Computed values

Task: estimate the PBE0-D3(BJ)//ωB97X-D3(BJ) result for the gas-phase dissociative electron attachment e⁻ + SiMe2Br → SiMeBr⁻ + CH3 (remark: not checked against measurements).
Answer: thermochemical onset at 0 K 1.45 eV

Task: estimate the B2GP-PLYP-D3(BJ)//ωB97X-D3(BJ) result for the gas-phase dissociative electron attachment e⁻ + Hhfac → CF3C(O)CHC(CF2)OH + F⁻ (parent molecule: hexafluoroacetylacetone (enol)) (remark: not checked against measurements).
Answer: thermochemical onset at 0 K 1.46 eV